{"compound": "GaAl2P3", "space_group": "Cc", "method": "a search for surface states (r2SCAN+rVV10)", "remark": "may differ on a face or cut of like energy", "calculated in-gap extent of unoccupied surface states below the bulk CBM [eV]": 0.49, "calculated intrusion of filled surface bands into the bulk gap [eV]": 0.00, "calculated combined extension of occupied and unoccupied surface states into the gap [eV]": 0.49}
{"compound": "Pr2Tb3Si4", "space_group": "Pnma", "method": "r2SCAN", "remark": "4f moments left out", "maximum atomic magnetic moment μ_max [μB]": 0.14, "μ0M [T]": 0.07, "abs(P(EF)) [%]": 32, "magnetic energy difference ΔE = E_other − EFM (lowest-energy other order) [meV per magnetic atom]": 6}
{"compound": "(10-10)-oriented ordered In0.5Al0.5N surface", "space_group": "P3m1", "method": "r2SCAN+rVV10", "remark": "from the mean of two faces 2.1 eV apart", "semilocal ionisation potential IP = E_vac − EV [eV]": 5.26, "electron affinity χ from a semilocal functional [eV]": 3.91}
{"compound": "barium manganese rhenium oxide Ba4MnRe2O12", "space_group": "R-3m", "method": "r2SCAN", "cell volume per atom [A^3/atom]": 14.0}
{"compound": "Sr2AuP", "space_group": "P21/m", "system": "W on P's site", "method": "r2SCAN+rVV10, against HSE06's band edges", "donor ionization energy [eV]": 0.32, "min(ET − EV, EC − ET) for the deepest defect level [eV]": 0.59}
{"compound": "HT-TiPtGe", "system": "spin-restricted", "method": "r2SCAN", "crystallographic density Dx [g/cm3]": 11.22, "cohesive energy (E_coh) [eV per atom]": 5.59, "DOS(EF) [per eV per atom]": 0.124}
{"compound": "SrCa2O3", "space_group": "P-3m1", "method": "DD-RSH-CAM with spin-orbit coupling", "calculated bandgap energy [eV]": 6.64}
{"compound": "zirconium tungstate (ZrW2O8)", "space_group": "C2/c", "method": "derived from a search for surface states (r2SCAN)", "remark": "may differ on a face or cut of like energy", "bulk bandgap retention at the surface with a semilocal functional [%]": 94}